Simulation summary

At the DFT (LDA) level, W-site vanadium (site 5 of 5) in W5MoIr5Cu [#6] (1 in 10) (remark: doubtful: it includes the strain energy of another functional's geometry) shows a ΔE_sub of -0.35 eV. At the DFT-r2SCAN level, In-site Ga (5-fold site) in Ba2Au4In3Sb [#21] (1 in 9) shows a density of states within about 0.4 eV of the Fermi energy of 0.491 states/eV per atom. According to DFT-PBEsol, VPt3Zn2 [#123] has an E_f of -0.58 eV/atom. According to PET-OMat-S (machine-learned potential), a RbMnO4(001) slab [#62] (3.8 Å film) has a surface energy σ of 0.09 J/m^2.